harmonic transition-state theory on optB88-vdW//rev-vdW-DF2 run on the reaction SiH4* + Br* → SiH3* + HBr* on Mo/Si-terminated tetragonal MoSi2(110) (remark: the same calculation in rev-vdW-DF2 missed its lab check on barriers) finished: log10(kf/s⁻¹) at 200 °C, per site at unit coverages = -0.6, log10(kf/s⁻¹) at 300 °C, per site at unit coverages = 1.7, log10(kf/s⁻¹) at 400 °C, per site at unit coverages = 3.4, common logarithm of the rate constant of the back reaction in s⁻¹ per site, at 300 °C and unit coverages = 12.7
harmonic transition-state theory on rev-vdW-DF2 run on the reaction Ir(CH2CHCHCH2)(Cp)* → Ir(Cp)* + CH2CHCHCH2* on Ir(211) precovered with 7.7 O per nm², 1.82 nm² cell (remark: this method missed its lab check on clean surfaces' barriers; may be too fast, as any rise to the separated fragments isn't counted) finished: lg(k_fwd/s⁻¹) at 200 °C = 4.6, lg(k_fwd/s⁻¹) at 300 °C = 6.0, lg(k_fwd/s⁻¹) at 400 °C = 7.1, log₁₀ of the reaction probability per gas-surface collision at 300 °C, without blocking by the layer = 0.0
harmonic transition-state theory on r2SCAN+rVV10//rev-vdW-DF2 run on the reaction HCOOH* → HCO* + OH* on Ru(10-15) precovered with 1.2 dmpd per nm², 1.69 nm² cell, dmpd: 2,4-dimethylpentadienyl (remark: the same calculation in rev-vdW-DF2 missed its lab check on clean surfaces' barriers) finished: lg(k_fwd/s⁻¹) at 200 °C = 8.6, lg(k_fwd/s⁻¹) at 300 °C = 9.4, lg(k_fwd/s⁻¹) at 400 °C = 10.0, common logarithm of the rate constant of the back reaction in s⁻¹ per site, at 300 °C and unit coverages = -2.2
harmonic transition-state theory on rev-vdW-DF2 run on reaction Al(N(CH3)2)Br2* → Al(N(CH3)2)Br* + Br* on Al-terminated D023-ZrAl3(110) (remark: this method missed its lab check on barriers) finished: lg(k_fwd/s⁻¹) at 200 °C = 11.8, lg(k_fwd/s⁻¹) at 300 °C = 12.0, lg(k_fwd/s⁻¹) at 400 °C = 12.1, common logarithm of the rate constant of the back reaction in s⁻¹ per site, at 300 °C and unit coverages = 10.7, log10 of the reaction probability per gas-surface collision at 300 °C = 0.0
harmonic transition-state theory on RPBE//rev-vdW-DF2 run on reaction Ni(dmap)2* → Ni(CH3N(CH3)CHCH(CH3)O)(dmap)* + H* on Ni/Si-terminated NiSi(111) precovered with 2.6 H per nm², 1.54 nm² cell, dmap: 1-dimethylamino-2-propoxide (remark: may be too fast, as any rise to the separated fragments isn't counted; further bonds break past the saddle) finished: lg(k_fwd/s⁻¹) at 200 °C = -8.5, lg(k_fwd/s⁻¹) at 300 °C = -4.6, lg(k_fwd/s⁻¹) at 400 °C = -1.8, log₁₀ of the reaction probability per gas-surface collision at 300 °C, without blocking by the layer = -6.4
harmonic transition-state theory on rev-vdW-DF2 run on formation of CH3CHI* and H* from CH3CH2I* on the Rh(111) slab with Cp preadsorbed at a surface density of 1.9 nm⁻², surface cell area 1.57 nm² (remark: this method missed its lab check on clean surfaces' barriers; only an estimate, as no saddle converged; may be too fast, as any rise to the separated fragments isn't counted; a reactant or product has no intact minimum; further bonds break past the saddle) finished: lg(k_fwd/s⁻¹) at 200 °C = 10.0, lg(k_fwd/s⁻¹) at 300 °C = 10.4, lg(k_fwd/s⁻¹) at 400 °C = 10.8
harmonic transition-state theory on rev-vdW-DF2 run on CH3CH2CH2CH* → CH3CH2CH2C* + H*, Al/Cu-terminated η2-CuAl(001), axes b < c < a (remark: this method missed its lab check on barriers) finished: lg(k_fwd/s⁻¹) at 200 °C = -2.9, lg(k_fwd/s⁻¹) at 300 °C = -0.1, lg(k_fwd/s⁻¹) at 400 °C = 2.0, common logarithm of the rate constant of the back reaction in s⁻¹ per site, at 300 °C and unit coverages = 3.6
harmonic transition-state theory on RPBE//rev-vdW-DF2 run on step Mo((CH3)3CN)2(N(CH3)2)2* ⟶ Mo((CH3)3CN)2(CH3NCH2)(N(CH3)2)* + H* over Mo(110) bearing 4.6 × 10¹⁴ CO cm⁻², surface cell area 1.75 nm² (remark: may be too fast, as any rise to the separated fragments isn't counted) finished: lg(k_fwd/s⁻¹) at 200 °C = 9.7, lg(k_fwd/s⁻¹) at 300 °C = 10.3, lg(k_fwd/s⁻¹) at 400 °C = 10.8
harmonic transition-state theory on optB88-vdW//rev-vdW-DF2 run on reaction Co(Me-amd)2* + H* → Co(Me-amd)* + HMe-amd* on Co/Si-terminated CoSi(100) precovered with 10.2 H per nm², 1.56 nm² cell, HMe-amd: N,N'-dimethylacetamidine, Me-amd: N,N'-dimethylacetamidinate (remark: the same calculation in rev-vdW-DF2 missed its lab check on clean surfaces' barriers; a lower minimum lies just before the saddle; DFT didn't follow the whole path; may be too fast, as any rise to the separated fragments isn't counted) finished: log10(kf/s⁻¹) at 200 °C, per site at unit coverages = -1.1, log10(kf/s⁻¹) at 300 °C, per site at unit coverages = 1.5, log10(kf/s⁻¹) at 400 °C, per site at unit coverages = 3.4
harmonic transition-state theory on r2SCAN+rVV10//rev-vdW-DF2 run on CH3CH(CH3)NC(CH3)N(ad) → CH3C(CH3)NC(CH3)N(ad) + H(ad) on Al/Ni-terminated NiAl(110) precovered with 12.8 × 10¹⁴ Al atoms/cm², surface cell area 0.94 nm² (remark: the same calculation in rev-vdW-DF2 missed its lab check on clean surfaces' barriers; the surface itself rearranges) finished: lg(k_fwd/s⁻¹) at 200 °C = -3.2, lg(k_fwd/s⁻¹) at 300 °C = -0.4, lg(k_fwd/s⁻¹) at 400 °C = 1.5, common logarithm of the rate constant of the back reaction in s⁻¹ per site, at 300 °C and unit coverages = 8.8
harmonic transition-state theory on optB88-vdW//rev-vdW-DF2 run on SiH3N(CH3)2(ads) → N(CH3)2(ads) + SiH3(ads) on Si-terminated TiSi2(111) (C54 phase) precovered with 17.6×10¹⁴ Ti atoms/cm², surface cell area 1.36 nm² (remark: the same calculation in rev-vdW-DF2 missed its lab check on clean surfaces' barriers; the program warned about an electronic state; an adsorbed state may be short-lived; it may split as it lands; may be too fast, as any rise to the separated fragments isn't counted) finished: lg(k_fwd/s⁻¹) at 200 °C = 11.3, lg(k_fwd/s⁻¹) at 300 °C = 11.7, lg(k_fwd/s⁻¹) at 400 °C = 11.9
harmonic transition-state theory on RPBE//rev-vdW-DF2 run on fluorine transfer to the surface (MoF6* → MoF5* + F*) on Si-terminated Mo3Si(110) with an initial Si adatom density of 8.9 nm⁻², surface cell area 1.35 nm² (remark: may be too fast, as any rise to the separated fragments isn't counted; further bonds break past the saddle) finished: lg(k_fwd/s⁻¹) at 200 °C = 8.0, lg(k_fwd/s⁻¹) at 300 °C = 8.7, lg(k_fwd/s⁻¹) at 400 °C = 9.2, log10 of the reaction probability per gas-surface collision at 300 °C = 0.0